Calculations on BaPd2S4 [P21/m] with DFT-r2SCAN yield a theoretical min. direct gap of 1.300 eV. With MACE-MPA-0 (machine-learned potential), we obtain for TiNbMo6 [P4/mmm] (remark: without LO-TO splitting) a highest-frequency Γ mode without LO–TO splitting of 272 1/cm. Calculations on Pb3Hg2S4Te [Imm2] (on the lattice of Cd3Hg2S4Te) with DFT-PBEsol (remark: doubtful) yield an electron effective mass m* of 0.38 m₀. With DFT-r2SCAN, we obtain for the hafnium tantalum vanadium oxide HfTaV₂O₆ [#146] (20 GPa) a theoretical band gap of 0.00 eV. With DFT-HSE06, we obtain for the indium gallium arsenide In₃Ga₅As₈ [#160] (R3m ordering, 38% unlike pairs) a theoretical min. direct gap of 0.616 eV. Calculations on the iridium boride Ir₄B [#166] with DFT (LDA) yield a density of electronic states g(E) within roughly 0.2 eV on either side of the Fermi level of 0.945 states/eV per atom. Calculations on Ca5Au4Ga [P4/mmm] with SevenNet-0 (machine-learned potential) yield a mean atomic volume of 24.5 Å³ per atom. Calculations on Pt₆FeCo₅ intermetallic [#71] (at the lattice parameters of Mn₆FeCo₅) with PBEsol+DMFT yield a theoretical band gap of 0.00 eV. Calculations on GaAgClBr₃ [#1] with PET-OMAD-S (machine-learned potential) yield a Voigt–Reuss–Hill shear modulus of 3.29 GPa, an isotropic Young's modulus in the Voigt–Reuss–Hill (VRH) scheme of 8.33 GPa, a Voigt-Reuss-Hill Poisson ratio ν_VRH of 0.267, a longitudinal wave velocity of the polycrystalline aggregate of 1.613 km/s, an isotropic aggregate VS of 0.909 km/s and a θD from elastic constants of 95.33 K. Calculations on CuPTe₃ [#36] with DFT-PBEsol yield a mean atomic volume of 25.7 Å³ per atom. Calculations on Cd4SeTe3 [P3m1] with DFT-r2SCAN yield a mean atomic volume of 33.7 Å³ per atom. With DFT-r2SCAN, we obtain for Nb₃Ag intermetallic [#129] a mean atomic volume of 17.9 Å³ per atom.